ScAuO₃ (#65), point defect Vac_Au× (site 2 of 2), 30-atom host supercell, chemical potentials taken from the elemental phases | r²SCAN | E_f: 4.24 eV
TaWO₄ (#8), point defect W_Ta×, 36-atom host supercell, chemical potentials taken from the elemental phases | r²SCAN (remark: doubtful: it includes the strain energy of another functional's geometry) | E_f: 1.03 eV